First-principles data

## bare RuAl (110) substrate, W atom (in F4W; bonded to 4 F, and to Ru of the surface) of reacted WF6 (split into F4W (on Al and Ru) and 2 × F (on Al and Ru)), areal coverage of 1.00 per square nanometer
PBEsol ΔSCF on r²SCAN+rVV10 geometries results
remark: not checked against measurements; other products may be lower; less sure for a transition metal in a compound
E_B(W 4f7/2) + Φ(adsorbate-free surface) − E_B(W 4f7/2 of W bonded to 6 F in gas-phase WF6): -6.93 eV

## monoclinic gallium sesquioxide, Ga–N complex (Ga_{i}–N_{O}), charge 0, on the O site with 3 Ga at 1.84 to 1.94 Å, atom: O with 3 Ga at 1.81 to 1.88 Å, 1.9 Å from the defect
r²SCAN results
ground-state q_Bader(O): -1.32 e
change in O Bader charge relative to the perfect crystal: -0.02 e

## 4H-carborundum (P63mc), H–C complex (H_{i}–C_{Si}), 4H polytype, charge 0, Cs symmetry, local vibrational mode: the highest of 5, mainly a stretch of C-H
r²SCAN results
remark: rough, as the stretch pulls hard on its neighbours
mode frequency (harmonic): 2815 1/cm
harmonic frequency with the defect's H replaced by D: 2064 1/cm
wavenumber ν̃ in the harmonic approximation (C-13 rather than C-12 at a site 1.10 Å away from the defect's H): 2807 1/cm

## Si2N2O (Cmc21), Cu on Si's site, charge -1, spin 1, about C1 symmetry, nucleus: N with 2 Si at 1.67 Å and 1 Cu at 1.87 Å, 1.87 Å from the atom with the most spin
HSE results
¹⁴N principal hyperfine coupling constant (smallest in magnitude): 3.69 MHz
¹⁴N principal hyperfine coupling constant (middle by magnitude): 3.89 MHz
A(¹⁴N) principal value (largest in magnitude): 17.8 MHz
core-polarization correction to the ¹⁴N Fermi-contact hyperfine coupling: -4.58 MHz

## C2H6 on a Si0.5Ge0.5(100) slab with Si-bound OH and Ge-bound H on each dimer, on alternating sides of the row, not dissociated, surface concentration 0.82E14 cm-2
r²SCAN+rVV10 results
remark: not checked against measurements; one random arrangement of the alloy
adsorption energy E_ads (negative = exothermic): -0.24 eV

## a free-standing (010) film of 6 cation layers cut from monoclinic (P21/c) Hf0.5Zr0.5O2, Hf and Zr in alternate planes, with 3 H2O taken up on each face per 27 Å² cell
r²SCAN+rVV10 results
remark: not checked against measurements; some molecules are loosely bound and turn easily; sensitive to the arrangement of H
average bond length of 3-fold coordinated O at the surface with the lower vacuum level: 2.10 Å
mean Bader charge on O atoms coordinated by 3 cations on the lower-vacuum-level face: -1.31 e
average bond length of 1-fold cation-coordinated OH at the termination with the lower vacuum level: 2.05 Å
avg. Bader charge of 1-fold cation-coordinated OH on the slab face with lower E_vac: -0.67 e
average bond length of OH bonded to 2 cations on the surface with the lower vacuum level: 2.14 Å
average Bader charge q(OH) at sites with 2 nearest-neighbour cations on the face of lower vacuum level: -0.67 e

## Ti on W's site beside a vacancy of S in free-standing monolayer 2H-WS2
r²SCAN+rVV10 results
remark: not checked against measurements
pairing energy (neutral defects, isolated defects minus complex): 0.21 eV

## bare W(110), Mo(CO)6 adsorbed on a full inhibitor layer of 1,3-dimethylimidazol-2-ylidene (bound by IMe → C5H7N2* + ½ H2; 3.4 per nm²), 1.48 nm² cell, gas at 10 Pa
transition-state theory on rev-vdW-DF2//r²SCAN+rVV10 results
remark: not checked against measurements; with estimated vibrations
base-10 logarithm of the equilibrium fractional coverage of the intact adsorbate at 250 °C, without reactions: -9.1

## an isolated pair of neutral S and Co atoms, lowest electronic state found, classical scattering by the repulsive part of the potential, Co striking S at rest, by laboratory energy
scalar-relativistic r²SCAN results
remark: not checked against measurements
cross-section for nuclear stopping at an energy of 284 eV: 368 eV Å²
cross-section for nuclear stopping at an energy of 851 eV: 682 eV Å²
cross-section for nuclear stopping at an energy of 2838 eV: 1180 eV Å²
cross-section for nuclear stopping at an energy of 8515 eV: 1660 eV Å²

## isolated system of one neutral phosphorus atom and one neutral germanium atom, lowest electronic state found, head-on collision, vs. center-of-mass energy
scalar-relativistic ωB97M-V results
remark: not checked against measurements
r_min(E = 1 eV): 1.616 Å
r_min(E = 3 eV): 1.550 Å
r_min(E = 10 eV): 1.408 Å
r_min(E = 30 eV): 1.204 Å
r_min(E = 100 eV): 0.928 Å
r_min(E = 300 eV): 0.702 Å

## α-aluminum(III) oxide (R-3c), O–Ge complex (O_{i}–Ge_{Al}), charge -1, atom: Al with 7 O at 1.85 to 2.20 Å, 2.1 Å from the defect
HSE06 ΔSCF on r²SCAN geometries results
remark: such values missed their lab check, which had only other elements
Al 2p core-electron binding energy shift (ΔCEBE) relative to the pristine lattice: -0.05 eV

## amorphous InGaZnO4 generated with a cooling rate of 3 K/ps, H atom (neighbours In at 1.95 Å (which has 5 O), In at 2.02 Å (6 O); nearest O at 2.57 and 2.63 Å) at an O vacancy holding one H (charge +1; as H on metal; the missing O was bonded to 3 In and 1 Zn; nearest metals In at 2.1 Å, In at 2.1 Å, In at 2.5 Å, Zn at 2.7 Å and Ga at 3.1 Å)
r²SCAN results
remark: such values missed their lab check, which had only other elements; a learned potential made the glass
²H quadrupole coupling constant C_Q: 0.049 MHz
η (EFG): 0.11